Calculated properties

amorphous form of InGaZnO4, In atom (with a share of the trapped electrons; neighbours O at 2.10, 2.14 and 2.15 Å; nearest metal In at 2.87 Å; 3.4 Å from the defect) at interstitial H (charge -1; as a hydroxyl; nearest metals Ga at 2.4 Å, Ga at 2.4 Å, Zn at 2.6 Å, Zn at 3.1 Å and Zn at 3.1 Å) / r2SCAN meta-GGA (remark: not checked against measurements; a learned potential made the glass; metals trap two of the electrons, and in HSE06 such forms are almost never as stable as charge +1; includes a lasting rearrangement of the glass; without the cell's charged background, about 0.2 eV higher per unit of positive charge; with the core hole its sign may differ) / initial-state In 1s binding-energy shift (relative to its element's mean in the defect-free film): 0.18 eV / initial-state In 1s binding-energy shift (relative to the same atom without the defect): 0.08 eV